DFT results

We ran rev-vdW-DF2//r2SCAN+rVV10 on the reaction Si-O-H* + SiH(NMe2)3 → Si-O-SiH(NMe2)2* + HNMe2 (next cycle's ligand exchange; following O-H* + SiCl4 → O-SiCl3* + HCl and then O-SiCl3* + H2O → O-SiCl2(OH)* + HCl and then O-SiCl2(OH)* + H2O → O-SiCl(OH)2* + HCl and then O-SiCl(OH)2* + H2O → O-Si(OH)3* + HCl; the grafted Si is bonded to one O of the surface) on (101) surface of α-cristobalite SiO2 with 4.9 Q³ silanols per nm² (cell area 1.63 nm²) (remark: not checked against measurements) and found that its reactant adsorption energy (negative if bound) is -1.10 eV, its reaction energy from separated reactants to separated products is -0.90 eV, its reaction energy from separated reactants to separated products at the most favorable site found is -1.11 eV, its relative energy of the adsorbed product state before desorption (separated reactants = 0) is -1.16 eV and its E_des of the gas-phase product is 0.27 eV.
When the etch step (*N)2SiF2 + H(g) → (*N)SiF2• + *NH (H• breaking the Si-N back bond, from the N side; once the site has reacted with 1 HF; the site also has a dative bond to *NH2) on β-Si3N4(0001) surface with 6.0 NH2 and 6.0 NH groups per nm² (1.50 nm² supercell) is calculated with RPBE//r2SCAN+rVV10 (remark: not checked against measurements), the adsorption energy before reaction (negative if bound) is 0.10 eV.
When the reaction O-H* + Sn(NMe2)4 → O-Sn(NMe2)3* + HNMe2 (first ligand exchange) on Ge(100)-(2×1) with 0.5 ML OH and 0.5 ML H, one of each per dimer, every OH on the same side of the dimer row (1.28 nm² supercell) is calculated with r2SCAN+rVV10 (remark: not checked against measurements), the adsorption energy before reaction (negative if bound) is -1.18 eV, the reaction energy from separated reactants to separated products is -1.12 eV, the reaction energy at the most stable site found, from separated reactants to separated products is -1.21 eV, the energy change from separated reactants to products still adsorbed on the surface is -1.59 eV and the desorption energy of the gas-phase product is 0.46 eV.